Computed values

second transition state in the aqueous cleavage of the Si-H bond of Si(OSiH3)(SiH3)2-H (a cluster model of silicon's native oxide) by water (helped by NH3), 3 further explicit waters, etchant at 1 mol/L, associative path; at this point: Si-H breaks and H transfer by B3LYP-D4/C-PCM → internuclear distance of the scissile Si–H bond to the leaving group 2.046 angstrom, imaginary-mode frequency νi (magnitude) 1055 1/cm
the gas-phase ligand exchange SiH2ClCH3 + SiH4 → SiH3Cl + SiH3CH3 by ωB97X-D3(BJ) → newly formed Si–H bond distance in product 1 1.48 angstrom, MBO(Si–H) for the new bond in the first product 0.95, q_Si (Hirshfeld, product 1) 0.34 e, interatomic distance R(Si-C) of the newly created bond in the second product 1.87 angstrom, Mayer's bond order for the new silicon-carbon bond in the second-listed product 1.10, q_Hirshfeld(Si) in product 2 0.31 e
second transition state in the aqueous oxidation of the Si-H bond of SiH(SiH3)2-H (a cluster model of silicon) by HO2⁻, 6 further explicit waters, etchant at 1 mol/L, multistep oxidation; at this point: H-O forms, Si-H breaks and O-O breaks by B3LYP-D4/C-PCM → internuclear distance of the scissile Si–H bond to the leaving group 1.622 angstrom, imaginary-mode frequency νi (magnitude) 638 1/cm
the second intermediate in the aqueous oxidation of the Si-H bond of SiH(SiH3)(OH)-H (a cluster model of silicon) by peracetic acid, 3 further explicit waters, etchant at 1 mol/L, multistep oxidation; at this point: adduct by B3LYP-D4/C-PCM → internuclear distance of the scissile Si–H bond to the leaving group 1.479 angstrom
transition state in the aqueous cleavage of the Si-H bond of Si-H at a corner of a ten-atom cage cut from silicon and capped with H, as on a (111) face (a cluster model of silicon) by HF with H3O⁺, 3 further explicit waters, etchant at 1 mol/L, its parts already together, direct path with no adduct; at this point: Si-F forms, Si-H breaks and H transfer by B3LYP-D4/C-PCM → internuclear distance of the scissile Si–H bond to the leaving group 1.690 angstrom, imaginary-mode frequency νi (magnitude) 937 1/cm, silicon–fluorine separation along the forming bond 1.738 angstrom, entering group–reaction centre–leaving group angle 80 degrees
the third intermediate in the aqueous cleavage of the Si-H bond of SiH2(NH2)-H (a cluster model of hydrogen-rich nitride or polysilazane) by F⁻, 3 further explicit waters, etchant at 1 mol/L, associative path; at this point: adduct by B3LYP-D4/C-PCM → internuclear distance of the scissile Si–H bond to the leaving group 1.550 angstrom
second transition state in the aqueous cleavage of the Si-H bond of Si(SiH3)2(OH)-H (a cluster model of silicon) by NH2O⁻, 3 further explicit waters, etchant at 1 mol/L, associative path; at this point: Si-H breaks and 2 H transfers by B3LYP-D4/C-PCM → internuclear distance of the scissile Si–H bond to the leaving group 2.202 angstrom, imaginary-mode frequency νi (magnitude) 1215 1/cm
the transition state of the gas-phase ligand exchange SiHCl3 + In(CH3)3 → SiCl3CH3 + InH(CH3)2, singlet path by ωB97X-D3(BJ) → breaking Si–H bond length 1.52 angstrom, Mayer bond order (MBO) of the Si–H bond being broken 0.73, breaking In–C bond length 2.29 angstrom, Mayer bond order (MBO) of the In–C bond being broken 0.57, interatomic distance R(Si-C) of the incipient bond 2.37 angstrom, BO_Mayer(Si–C) of the forming bond 0.54